Pb2CoWO6 in C2/m / PBEsol+DMFT (remark: not the ground state) / largest lasting moment of a d shell in the paramagnet: 2.850 μB / largest instantaneous moment of a d shell: 2.883 μB